Simulation summary

## La0.5Y0.5ScO3/SrZr0.5Sn0.5O3, (001) orientation, at the in-plane lattice constant of SrZr0.5Sn0.5O3
a dielectric-dependent hybrid with spin–orbit coupling results
hole barrier from the first layer into the second layer: 0.738 eV
theoretical band gap of the first layer: 6.118 eV
theoretical band gap of the second layer: 6.703 eV

## CaTiO3/KTaO3, (001) orientation, at the in-plane lattice constant of SrTiO3
a dielectric-dependent hybrid with spin–orbit coupling results
hole barrier from the first layer into the second layer: 0.247 eV
theoretical band gap of the first layer: 3.834 eV
theoretical band gap of the second layer: 3.854 eV

## β-AlIn0.5Ga0.5O3/β-Ga2O3, (001) orientation, at the in-plane lattice constant of β-Ga2O3
a dielectric-dependent hybrid with spin–orbit coupling results
remark: this method failed a lab check: barrier for holes
hole barrier from the first layer into the second layer: 0.065 eV

## MgZnO (Mg fraction 0.125)/MgZnO (Mg fraction 0.25), (0001) orientation, at the in-plane lattice constant of ZnO
HSE06 with spin–orbit coupling results
remark: this method failed a lab check: barrier for holes
hole barrier from the first layer into the second layer: 0.115 eV

## Al0.8125Ga0.1875N/Al0.6875Ga0.3125N on AlN(0001)
HSE06 with spin–orbit coupling results
remark: this method failed a lab check: barrier for holes
hole barrier from the first layer into the second layer: -0.181 eV

## K0.5Na0.5TaO3/Sr0.5Pb0.5Hf0.5Ti0.5O3, (001) orientation, at the in-plane lattice constant of SrTiO3
a dielectric-dependent hybrid with spin–orbit coupling results
hole barrier from the first layer into the second layer: -1.286 eV
theoretical band gap of the first layer: 4.009 eV
theoretical band gap of the second layer: 3.354 eV

## KTaO3/LaAl0.25Y0.75O3 on PrScO3(001)
a dielectric-dependent hybrid with spin–orbit coupling results
hole barrier from the first layer into the second layer: 0.117 eV
theoretical band gap of the first layer: 3.677 eV
theoretical band gap of the second layer: 6.661 eV

## β-Al1.25Ga0.75O3/β-AlGaO3 on β-Ga2O3(010)
a dielectric-dependent hybrid with spin–orbit coupling results
remark: this method failed a lab check: barrier for holes
hole barrier from the first layer into the second layer: -0.065 eV

## La0.5Bi0.5ScO3/BaTi0.25Ge0.75O3 on BaTi0.25Ge0.75O3(001)
a dielectric-dependent hybrid with spin–orbit coupling results
hole barrier from the first layer into the second layer: 1.121 eV
theoretical band gap of the first layer: 3.770 eV
theoretical band gap of the second layer: 3.231 eV

## SrSn0.5Ti0.5O3/SrZr0.25Hf0.75O3, (001) orientation, at the in-plane lattice constant of PbZr0.75Ti0.25O3
a dielectric-dependent hybrid with spin–orbit coupling results
hole barrier from the first layer into the second layer: 0.355 eV
theoretical band gap of the first layer: 4.854 eV
theoretical band gap of the second layer: 6.281 eV

## CaTiO3/CaZr0.5Ti0.5O3, (001) orientation, at the in-plane lattice constant of CaZr0.5Ti0.5O3
a dielectric-dependent hybrid with spin–orbit coupling results
hole barrier from the first layer into the second layer: 0.373 eV
theoretical band gap of the first layer: 3.821 eV
theoretical band gap of the second layer: 4.841 eV

## ZnS0.1875Te0.8125/AlAs0.5625Sb0.4375 on InP(110)
HSE06 with spin–orbit coupling results
hole barrier from the first layer into the second layer: -0.171 eV
theoretical band gap of the first layer: 1.881 eV
theoretical band gap of the second layer: 1.565 eV

## β-(Al0.125Ga0.875)2O3/β-(Al0.625Ga0.375)2O3, (010) orientation, at the in-plane lattice constant of β-Al1.5Ga0.5O3
a dielectric-dependent hybrid with spin–orbit coupling results
remark: this method failed a lab check: barrier for holes
hole barrier from the first layer into the second layer: 0.135 eV

## β-(Al0.75In0.25)2O3/β-Al0.75In0.5Ga0.75O3, (−201) orientation, at the in-plane lattice constant of β-Ga2O3
a dielectric-dependent hybrid with spin–orbit coupling results
remark: this method failed a lab check: barrier for holes
hole barrier from the first layer into the second layer: -0.340 eV

## KTaO3/KTa0.75Nb0.25O3, (001) orientation, at the in-plane lattice constant of KTaO3
a dielectric-dependent hybrid with spin–orbit coupling results
hole barrier from the first layer into the second layer: -0.055 eV
theoretical band gap of the first layer: 3.775 eV
theoretical band gap of the second layer: 3.451 eV

## β-(In0.125Ga0.875)2O3/β-AlIn0.5Ga0.5O3, (010) orientation, at the in-plane lattice constant of β-Ga2O3
a dielectric-dependent hybrid with spin–orbit coupling results
remark: this method failed a lab check: barrier for holes
hole barrier from the first layer into the second layer: 0.031 eV